Simulation summary

Within DFT (LDA), the (110) surface of Ti2TaIr in P4/mmm (slab thickness = 4.4 Å) is found to have an E_vac − E_F of 4.48 eV.
Within PET-OMAD-S (machine-learned potential), a neutral Cu vacancy (site 3 of 4) in Au3Cu8 in C2/m (33-atom cell, Au-rich) is found to have an E_form of 0.82 eV.
A Na_Ta center in CuAl2-type Ta2Ni in I4/mcm (sublattice concentration 1/16) was studied in BEEF-vdW, where its near-Fermi-level density of states (DOS, window half-width ≈ 0.4 eV) equals 0.938 states/eV per atom.
Within HSEsol, Ba2ZnBiSb in Cmc2_1 (remark: doubtful: it includes the strain energy of another functional's geometry) is found to have a Ba2ZnBi2–Ba2ZnSb2 mixing energy (Cmc21 endmembers as reference) of -0.343 meV per atom.